DFT results

We ran PBEsol0 on Pb2AlNbO6 (Fm-3m) (+2.4% shear strain between [001] and [110]) and found that its calculated band gap is 4.49 eV.
When Nb4Ta4SiGe3 (Amm2) is calculated with DFT-HSE06, the calculated band gap is 0.00 eV.